Simulation summary

Q: What does r²SCAN+rVV10 give for the (110) surface of AgZnF5 [P-1]?
A: The ionization potential (semilocal DFT) is 8.64 eV and the semilocal EA is 7.81 eV.

Q: What does r²SCAN+rVV10 give for the (0001) Sn5Ga2In2S16 surface [P-3m1]?
A: The ionization potential (semilocal DFT) is 7.02 eV and the semilocal EA is 6.96 eV.

Q: What does r²SCAN+rVV10 give for the (10-1) SnPbP2S6 surface [P2_1]?
A: The ionization potential (semilocal DFT) is 5.69 eV and the semilocal EA is 3.68 eV.

Q: What does r2SCAN give for the (010) InLiF4 surface [Pbcn] (against: InP)?
A: The ionization potential (semilocal DFT) is 9.47 eV and the semilocal EA is 4.30 eV.

Task: estimate the r²SCAN+rVV10 result for the (0001) PbIBr surface [P-3m1].
Answer: ionization potential (semilocal DFT) 6.62 eV and semilocal EA 3.88 eV

Task: estimate the r²SCAN+rVV10 result for the (001) ZnCu2GeO4 surface [P2/c].
Answer: ionization potential (semilocal DFT) 5.03 eV and semilocal EA 3.89 eV

Q: What does r²SCAN+rVV10 give for the (01-1) Sn3Zn4PbO12 surface [P1]?
A: The ionization potential (semilocal DFT) is 7.70 eV and the semilocal EA is 6.39 eV.

Task: estimate the r2SCAN result for the (20-1) AlTlS2 surface [C2/m].
Answer: ionization potential (semilocal DFT) 6.03 eV and semilocal EA 3.15 eV

Q: What does r²SCAN+rVV10 give for the (0001) surface of LiClO3 [R-3]?
A: The ionization potential (semilocal DFT) is 6.50 eV and the semilocal EA is 1.27 eV.

Q: What does r²SCAN+rVV10 give for the (001) PdZnSb2F16 surface [P-1]?
A: The ionization potential (semilocal DFT) is 10.74 eV and the semilocal EA is 8.62 eV.

Q: What does r²SCAN+rVV10 give for the (001) V2UO8 surface [C2/m]?
A: The ionization potential (semilocal DFT) is 8.54 eV and the semilocal EA is 6.66 eV.

Q: What does r²SCAN+rVV10 give for the (110) cubic pyrochlore Nb2Cd2O7 surface?
A: The ionization potential (semilocal DFT) is 7.68 eV and the semilocal EA is 5.14 eV.

Task: estimate the r²SCAN+rVV10 result for the (001) CdTlAsS3 surface [C2/m].
Answer: ionization potential (semilocal DFT) 4.53 eV and semilocal EA 2.98 eV

Task: estimate the r²SCAN+rVV10 result for the (110) surface of SbO(PO4) [C2/c].
Answer: ionization potential (semilocal DFT) 11.20 eV and semilocal EA 7.43 eV

Task: estimate the r²SCAN+rVV10 result for the (11-1) beta-NbON surface.
Answer: ionization potential (semilocal DFT) 6.74 eV and semilocal EA 4.76 eV

Task: estimate the r²SCAN+rVV10 result for the (100) SnS2Cl2 surface [P2_1/c].
Answer: ionization potential (semilocal DFT) 7.32 eV and semilocal EA 5.42 eV

Task: estimate the r²SCAN+rVV10 result for the (10-12) InBiF8 surface [P6_222].
Answer: ionization potential (semilocal DFT) 10.20 eV and semilocal EA 7.74 eV

Q: What does r2SCAN give for the (010) surface of Be2TeSe [Pna21]?
A: The ionization potential (semilocal DFT) is 5.61 eV and the semilocal EA is 2.52 eV.

Task: estimate the r²SCAN+rVV10 result for the (110) ZnCd3S4 surface [I-42m].
Answer: ionization potential (semilocal DFT) 6.30 eV and semilocal EA 4.54 eV

Task: estimate the r²SCAN+rVV10 result for the (110) surface of Tl3ICl2 [P4/mmm].
Answer: ionization potential (semilocal DFT) 5.64 eV and semilocal EA 3.55 eV

Q: What does r²SCAN+rVV10 give for the (010) Hg4Se3S5O28 surface [P1]?
A: The ionization potential (semilocal DFT) is 8.81 eV and the semilocal EA is 6.10 eV.

Q: What does r²SCAN+rVV10 give for the (001) AsOCl surface [P4/nmm]?
A: The ionization potential (semilocal DFT) is 7.87 eV and the semilocal EA is 5.90 eV.

Task: estimate the r²SCAN+rVV10 result for the (110) PaTl3S4 surface [I-43m].
Answer: ionization potential (semilocal DFT) 5.28 eV and semilocal EA 4.32 eV

Task: estimate the r²SCAN+rVV10 result for the (01-12) Hg3PbSi2F18 surface [P-3].
Answer: ionization potential (semilocal DFT) 9.79 eV and semilocal EA 7.02 eV